Simulation summary

compound, symmetry, experiment, functional, result
HgCd4Po5, R3m, -, r2SCAN+rVV10, reflectivity for light of wavelength 450 nm 31 %; reflectivity for light of wavelength 550 nm 38 %; reflectivity for light of wavelength 633 nm 39 %; reflectivity for light of wavelength 650 nm 38 %
CuSbAs₂, I4̄2d, -, r2SCAN+rVV10, "ε′(633 nm) 8.5; optical dielectric constant (imaginary part, 633 nm) 17"
Ti₃Mo, Fm3̄m, -, DFT (r2SCAN), "ε′(633 nm) -0.56; optical dielectric constant (imaginary part, 633 nm) 19"
orthorhombic SiS₂, Ibam, density 2.04 g/cm³ (orthorhombic), r2SCAN+rVV10, elastic shear modulus 8.2 GPa; elastic modulus 21.1 GPa; Poisson's ratio 0.29; density ρ 2.10 g/cc; incompressibility K 12.2 GPa; universal anisotropy 23